First-principles data

Compound, System, Method, Remark, Thermodynamic threshold (T = 0 K) [eV]
gas-phase dissociative ionization e⁻ + TeH(SiMe3) → Te(SiMe3)⁺ + H + 2 e⁻, -, CCSD(T)//ωB97X-D3(BJ), not checked against measurements, 10.68
gas-phase dissociative ionization e⁻ + MePO3H2 → PO(OH)2 + CH3⁺ + 2 e⁻, parent molecule: methylphosphonic acid, B2GP-PLYP-D3(BJ)//ωB97X-D3(BJ), not checked against measurements, 13.66
ion-pair process e⁻ + AuCl(CO) → [AuCl]⁻ + [CO]⁺ + e⁻ (gas phase), -, r2SCAN-D4//ωB97X-D3(BJ), not checked against measurements, 14.29
the gas-phase dissociative ionization e⁻ + GeFBr → GeBr + F⁺ + 2 e⁻, -, PBE0-D3(BJ)//ωB97X-D3(BJ), not checked against measurements, 22.67
the gas-phase dissociative ionization e⁻ + AlMe2(NMe2) → AlMe(NMe2) + CH3⁺ + 2 e⁻, -, ωB97M-V//ωB97X-D3(BJ), not checked against measurements, 13.43
gas-phase electron-impact dissociative ionization e + SnBr2 → SnBr⁺ + Br + 2e, -, CCSD(T)//ωB97X-D3(BJ), not checked against measurements, 10.39
the gas-phase dissociative electron attachment e⁻ + SiH2BrI → SiH2Br + I⁻, -, r2SCAN-D4//ωB97X-D3(BJ), not checked against measurements, 0.02
gas-phase dissociative ionization e⁻ + ZnH(NEt2) → ZnH + NEt2⁺ (rearranged) + 2 e⁻, -, ωB97M-V//ωB97X-D3(BJ), not checked against measurements, 8.13
gas-phase dissociative ionization e⁻ + AsH2(SMe) → AsH(SMe)⁺ + H + 2 e⁻, -, CCSD(T)//ωB97X-D3(BJ), not checked against measurements, 10.41
the gas-phase ion-pair formation e⁻ + Al(PH3) → Al⁻ + PH3⁺ + e⁻, -, B2GP-PLYP-D3(BJ)//ωB97X-D3(BJ), not checked against measurements, 9.69
gas-phase ion-pair formation e⁻ + Zr(OiPr)2 → Zr(OiPr)⁺ + OiPr⁻ + e⁻, -, B2GP-PLYP-D3(BJ)//ωB97X-D3(BJ), not checked against measurements; a ground state's spin is unsure, 9.05
"dissociative (e,2e) reaction of gas-phase OsO2F leading to neutral OsOF and the O⁺ ion", -, r2SCAN-D4//ωB97X-D3(BJ), not checked against measurements, 20.48
"dissociative (e,2e) reaction of gas-phase HfCl3(O2CH) leading to neutral HfCl2(O2CH) and the Cl⁺ ion", -, B2GP-PLYP-D3(BJ)//ωB97X-D3(BJ), not checked against measurements, 18.12
the gas-phase dissociative ionization e⁻ + ZnCl(OEt) → ZnCl⁺ + OEt + 2 e⁻, -, r2SCAN-D4//ωB97X-D3(BJ), not checked against measurements; a structure keeps a stray imaginary mode, 12.45
the gas-phase dissociative electron attachment e⁻ + TaCl5(NHMe2) → TaCl4(NHMe2) + Cl⁻, -, PBE0-D3(BJ)//ωB97X-D3(BJ), not checked against measurements, 0.15
gas-phase dissociative ionization e⁻ + RuCpMe → RuMe⁺ + Cp + 2 e⁻, -, B2GP-PLYP-D3(BJ)//ωB97X-D3(BJ), not checked against measurements; a ground state's spin is unsure, 11.62